BLYP run on rocksalt silver fluoride in Fm-3m finished: calculated E_g = 0.00 eV [experiment: band gap 2.8 eV]
GGA-PBEsol run on Cd2In3AlO8 in R-3m finished: calculated E_g = 1.15 eV